| crystal | symmetry | theory | result |
|---|---|---|---|
| CeAm2N3 | Immm | r2SCAN meta-GGA | interband ε2 (3 eV) 7.7; interband ε2 (5 eV) 4.0 |
| C14H16Cl2N4O4 | C2/c | r2SCAN+rVV10 | nearest neighbours (H–N) 1.03 Å; nearest neighbours (C–H) 1.08 Å; nearest neighbours (C–O) 1.21 Å; nearest neighbours (C–N) 1.33 Å; nearest neighbours (H–Cl) 1.98 Å |
| Ba2Pd4In3Ga | P-4m2 | r2SCAN meta-GGA | states at the Fermi level 0.56 per eV per atom |
| Ni2RhIrAl4 | R-3m | r2SCAN meta-GGA | nearest neighbours (Ni–Al) 2.54 Å; nearest neighbours (Rh–Al) 2.54 Å; nearest neighbours (Ir–Al) 2.55 Å |
| HfZr3O8 | P-1 | r2SCAN meta-GGA | bulk over shear modulus 2.04; longitudinal sound speed 6.83 km/s; transverse sound speed 3.72 km/s; mean sound speed 4.15 km/s; Debye temperature 543 K; minimum lattice thermal conductivity 1.5 W/(m K) |
| SrIr6In6 | Immm | r2SCAN meta-GGA | theoretical band gap 0.00 eV |
| LaPd8Al4 | I4/mmm | r2SCAN meta-GGA | interband ε2 (0.5 eV) 85; interband ε2 (0.75 eV) 50; interband ε2 (1 eV) 32; interband ε2 (1.25 eV) 28; interband ε2 (1.5 eV) 24; interband ε2 (2 eV) 18 |
| K2ZrTeS2 | Cmcm | r2SCAN+rVV10 shifted to the HSE06 gap | refractive index at 589 nm (along a) 2.38; refractive index at 589 nm (along b) 2.72; refractive index at 589 nm (along c) 2.64 |